Calculated properties

1. bare Pt(111) surface, H2O adsorbed on a full inhibitor layer of trimethoxy(propyl)silane (bound by Si(nPr)(OMe)3 → SiC6H15O3* + ½ H2; 1.8 per nm²), surface cell area 1.67 nm²: transition-state theory on r2SCAN+rVV10 (remark: this method missed its lab check on layers' densities and losses) Arrhenius activation energy of molecular desorption (250 °C) 0.51 eV, log10 of the prefactor of molecular desorption in s⁻¹ (250 °C) 15.7, log10 of the rate constant of molecular desorption in s⁻¹ (150 °C) 9.6, log10 of the rate constant of molecular desorption in s⁻¹ (250 °C) 10.8, log10 of the rate constant of molecular desorption in s⁻¹ (350 °C) 11.5, log10 of the rate constant of molecular desorption in s⁻¹ (450 °C) 12.1
2. pristine (100) surface of TiN, reaction [C6H13BO2]* + Ru(tmm)(CO)3 → [C6H13BO2]Ru(tmm)(CO)2* + CO (Ru(tmm)(CO)3 = tricarbonyl(trimethylenemethane)ruthenium) at a full inhibitor layer of pinacolborane (bound by HBpin → HBpin*; 2.2 per nm²), less one molecule per cell,, lateral cell area 1.78 nm², under 10 Pa of gas: transition-state theory on r2SCAN+rVV10 (remark: not checked against measurements; from a constrained structure, not a true saddle; its electronic state is in doubt; with estimated vibrations) log10 of the prefactor of the reaction from the adsorbed state in s⁻¹ (250 °C) 13.1, log10 of the rate constant of the reaction from the adsorbed state in s⁻¹ (250 °C) -12.6
3. 0.50 ML O/Mo(110) in the (2×1) phase (3-fold hollow sites), reaction HfCp(NMe2)3 → C11H22HfN3* + H* (by C-H scission, on the surface's metal atoms; HfCp(NMe2)3 = (cyclopentadienyl)tris(dimethylamido)hafnium), surface cell area 1.12 nm²: r2SCAN+rVV10 (remark: other bonds change too) Bader charge of the reacting C atom at the transition state 0.30 e, Bader charge of the reacting H atom at the transition state -0.25 e
4. amorphous HfO2 with 6.7 OH per nm², reaction GaCl3 → GaCl2* + Cl* at a full inhibitor layer of aniline (bound by aniline + OH* → C6H6N* + H2O; 4.2 per nm²), less one molecule per cell,, 1.19 nm² cell: r2SCAN+rVV10 (remark: not checked against measurements; in the adsorbed product the ligand only bridges to the surface; one patch of a glass that a learned potential made) reaction energy (from the separated reactants to the adsorbed products) -0.87 eV
5. amorphous Al₂O₃ with adsorbed O-Mo(PhEt)(PhEt·H)* (OH density 7.2 per nm²) from the addition of bis(ethylbenzene)molybdenum to O-H* with no gas-phase byproduct, reaction Mo(PhEt)(PhEt·H)* + H2 → MoH(PhEt)* + PhEt·H2, surface cell area 2.22 nm²: HSE06-D3(BJ)//r2SCAN+rVV10 (remark: not checked against measurements; a lower path may exist; a spin crossing wasn't calculated; a structure isn't fully relaxed; an unconfirmed saddle; its electronic state is in doubt; one patch of a glass that a learned potential made; the saddle may be that of another motion; the slab has a lower form) activation barrier (from the adsorbed state) 1.27 eV, transition-state energy (relative to the separated reactants) 1.19 eV
6. bare Ru(0001) surface, reaction SiH(NMe2)3 → Si(NMe2)3* + H* (SiH(NMe2)3 = tris(dimethylamino)silane) at a full inhibitor layer of butanethiol (bound by BuSH → C4H9S* + ½ H2; 5.7 per nm²), lateral cell area 1.57 nm², under 10 Pa of gas: transition-state theory on rev-vdW-DF2//r2SCAN+rVV10 (remark: not checked against measurements; from a constrained structure, not a true saddle; the final products' energy is unknown; the inhibitors move aside, over an unknown barrier; with estimated vibrations) log10 of the net rate per site in s⁻¹, ignoring competing reactions (150 °C) -72.4, log10 of the net rate per site in s⁻¹, ignoring competing reactions (250 °C) -59.3, log10 of the net rate per site in s⁻¹, ignoring competing reactions (350 °C) -50.4
7. bare W(110) surface, reaction C6H5S* + H2 → PhSH + H* at a full inhibitor layer of benzenethiol (bound by PhSH → C6H5S* + ½ H2; 2.0 per nm²), lateral cell area 1.48 nm², under 10 Pa of gas: transition-state theory on r2SCAN+rVV10 (remark: this method missed its lab check on layers' densities and losses; a lower path may exist; the loss may only thin the layer; the products lie above the transition state) log10 of the net rate per site in s⁻¹, ignoring competing reactions (150 °C) -42.9, log10 of the net rate per site in s⁻¹, ignoring competing reactions (250 °C) -30.8, log10 of the net rate per site in s⁻¹, ignoring competing reactions (350 °C) -23.2, log10 of the net rate per site in s⁻¹, ignoring competing reactions (450 °C) -18.7
8. Si(100)-(2×1), with one Cl on each dimer atom, reaction SnCl4 → SnCl3* + Cl* (opening one of the surface's Si-Si bonds), 1.18 nm² cell, gas at 10 Pa: transition-state theory on r2SCAN+rVV10 (remark: this method missed its lab check on sticking probabilities; an approximate top, which may be no true saddle; its electronic state is in doubt; with estimated vibrations) Arrhenius activation energy of the reaction from the adsorbed state (250 °C) 2.03 eV, log10 of the rate constant of the reaction from the adsorbed state in s⁻¹ (250 °C) -6.8, log10 of the reverse rate constant in s⁻¹ (250 °C) 8.1, log10 of the forward rate per site in s⁻¹, ignoring the reverse reaction (250 °C) -16.6